DFT results

1. the reaction SiH2Cl2* → SiHCl2* + H* on Si/Ti-terminated Ti5Si3(0001): harmonic transition-state theory on rev-vdW-DF2 (remark: this method missed its lab check on barriers; the saddle has no imaginary mode on a rigid slab; the program warned about an electronic state; it probably has a faster way to split) log10 of the reactive sticking probability at 300 °C 0.0
2. SiC adsorbed on Ru(0001): optB88-vdW//rev-vdW-DF2 (remark: the same calculation in rev-vdW-DF2 missed its lab check) E_form (ref. CH4(g), SiH4(g), H2(g)) 0.33 eV
3. an isolated pair of neutral Si and Hf atoms, lowest electronic state found, positive if the Hf end is positive: scalar-relativistic r2SCAN dipole moment μ at an interatomic distance of 0.6 Å 3.36 D, dipole moment μ at an interatomic distance of 0.7 Å 3.72 D, dipole moment μ at an interatomic distance of 0.8 Å 3.28 D, dipole moment μ at an interatomic distance of 0.9 Å 3.35 D, dipole moment μ at an interatomic distance of 1 Å 3.10 D, dipole moment μ at an interatomic distance of 1.1 Å 2.10 D
4. the gas-phase reaction InMe3(thf) → InMe3 + THF, thf: tetrahydrofuran: a collision-limit estimate on r2SCAN-D4//PBE0-D3(BJ) (remark: not checked against measurements) common logarithm of an upper bound on the high-pressure-limit rate constant in s⁻¹ at 200 °C 11.9, common logarithm of an upper bound on the high-pressure-limit rate constant in s⁻¹ at 300 °C 13.0